| formula | system | functional | remark | ¹¹⁵In nuclear quadrupole coupling constant (C_Q) [MHz] |
|---|---|---|---|---|
| amorphous oxide with a metal composition of In:Ga:Zn = 4:2:3 | In atom (bonded to 4 O; 3.39 Å from the defect) at an O vacancy (charge +2; the missing O was bonded to 2 In, 1 Ga and 1 Zn; nearest metals In at 2.0 Å, Zn at 2.3 Å, Ga at 2.3 Å, In at 2.7 Å and In at 3.4 Å) | HSE06 on r²SCAN geometries | such values missed their lab check, which had only other elements; a learned potential made the glass; the structure isn't a minimum in HSE06 | -182 |
| amorphous oxide with a metal composition of In:Ga:Zn = 2:1:1 | In atom (bonded to 6 O and 1 H; to 6 O without the defect; 2.32 Å from the defect) at interstitial H (charge -1; as H on metal; nearest metals Ga at 1.5 Å, In at 2.3 Å, In at 2.9 Å, In at 3.1 Å and In at 3.3 Å) | LAK on r²SCAN geometries | such values missed their lab check, which had only other elements; a learned potential made the glass; usually not the lowest form at this charge; includes a lasting rearrangement of the glass | 168 |